Calculated properties

GdFeNi$_{4}$(11-21) surface (P6/mmm) by r²SCAN → E$_{surf}$ 2.10 J/m2
Hg2Cd (Pnnm), (111) surface by r²SCAN → E$_{surf}$ 0.36 J/m2
Li$_{5}$SbO$_{5}$(0 0 1) surface (C2/m) by r²SCAN → E$_{surf}$ 0.81 J/m2
AlSb$_{3}$O$_{6}$(0 0 1) surface (P2$_{1}$) by r2SCAN+rVV10 → E$_{surf}$ 0.28 J/m2
La$_{3}$Ni$_{3}$Si$_{7}$(1 1 3) surface (Amm2), without spin polarization by r²SCAN → E$_{surf}$ 1.28 J/m2
K$_{4}$Zn$_{7}$Sn$_{6}$Sb$_{10}$(12-32) surface (R3c) by r²SCAN (remark: may be polar) → E$_{surf}$ 0.42 J/m2
arsenic(III) oxychloride (AsOCl) (P2$_{1}$2$_{1}$2$_{1}$), (2 0 1)-oriented surface by r2SCAN+rVV10 → E$_{surf}$ 0.16 J/m2
RbSbTeO$_{6}$(0 1 1) surface (Imma) by r²SCAN → E$_{surf}$ 1.00 J/m2